Simulation summary

* BeAl2SiAs4 (space group I-42m, no. 121): PET-OMat-S (machine-learned potential) bulk elastic modulus 70 GPa
* Cs6OTe2 (space group Fm-3m): MACE-MPA-0 (machine-learned potential) bulk elastic modulus 13 GPa
* Ti3NbMoAl3 (space group P4mm, no. 99): SevenNet-l3i5 (machine-learned potential) (remark: doubtful: it relaxed to a cell whose proportions differ from the given one's by over 8%) bulk elastic modulus 134 GPa
* SrAl2Bi2 (space group P63/mmc, no. 194): DFT (PBEsol) bulk elastic modulus 41 GPa
* LiAlTe2O8 (space group C2/m, no. 12): DFT (PBEsol) bulk elastic modulus 38 GPa
* BaLaO2Cl (space group P4mm): DFT (PBEsol) bulk elastic modulus 42 GPa
* LiLu2TaO6 (space group P21/c, no. 14): DFT (PBEsol) bulk elastic modulus 102 GPa
* Cd2Zn3S3Se2 (space group R3m, no. 160): DFT (PBEsol) bulk elastic modulus 63 GPa
* RuCuAl6 (space group Cmmm): PET-OMAD-S (machine-learned potential) bulk elastic modulus 99 GPa
* Hf2ZrN2 (space group R-3m, no. 166): PET-MAD-S 1.6 (machine-learned potential) bulk elastic modulus 181 GPa
* Lu2NS (space group R3m, no. 160): DFT (PBEsol) bulk elastic modulus 137 GPa
* Mg2Pt3Zn3 (space group Amm2): DFT (PBEsol) bulk elastic modulus 143 GPa
* LaScPt2Zn (space group I-4m2, no. 119): DFT (PBEsol) bulk elastic modulus 112 GPa
* Cs2SrRuO6 (space group Fm-3m, no. 225): DFT (PBEsol) bulk elastic modulus 76 GPa
* Zr3Nb3C4 (space group C2, no. 5): PET-OMAD-S (machine-learned potential) bulk elastic modulus 214 GPa
* K4ZnSb2 (space group R-3m, no. 166): PET-MAD-S 1.6 (machine-learned potential) bulk elastic modulus 13 GPa
* BaAuIn2Ge (space group I4mm, no. 107): SevenNet-0 (machine-learned potential) bulk elastic modulus 39 GPa
* AgBSe2 (space group C2/m, no. 12): DFT (PBEsol) bulk elastic modulus 49 GPa
* RuCu2Ag (space group P3m1): MACE-MPA-0 (machine-learned potential) bulk elastic modulus 143 GPa
* Mg2CaBN3 (space group P63/mmc, no. 194): SevenNet-0 (machine-learned potential) bulk elastic modulus 82 GPa
* Rh3Sb (space group I4/mmm, no. 139): DFT (PBEsol) bulk elastic modulus 235 GPa
* Y3LuGa2B2 (space group Cm, no. 8): MACE-MPA-0 (machine-learned potential) bulk elastic modulus 66 GPa
* Na2ScInI6 (space group R3, no. 146): DFT (PBEsol) bulk elastic modulus 15 GPa
* Ti4Mo4C3N (space group I4mm, no. 107): MACE-MPA-0 (machine-learned potential) bulk elastic modulus 231 GPa
* BaLa3 (space group P4/mmm, no. 123): BEEF-vdW bulk elastic modulus 20 GPa
* In3AlGa2P5Bi (space group Cm, no. 8): PET-OMAD-S+D3(BJ) (machine-learned potential) bulk elastic modulus 68 GPa
* Ga4AlN5 (space group I-4, no. 82): DFT (PBEsol) bulk elastic modulus 191 GPa
* Ga3SbS3 (space group Cm): DFT (PBEsol) bulk elastic modulus 33 GPa
* Ba2Ca2IBr7 (space group Cm): PET-OMat-S+D3(BJ) (machine-learned potential) bulk elastic modulus 12 GPa
* Au6ZnCu2 (space group P-1): r2SCAN meta-GGA bulk elastic modulus 147 GPa
* InAlBSb3 (space group P3m1, no. 156): DFT (PBEsol) bulk elastic modulus 56 GPa
* PdS (space group P42/mmc): DFT (PBEsol) bulk elastic modulus 116 GPa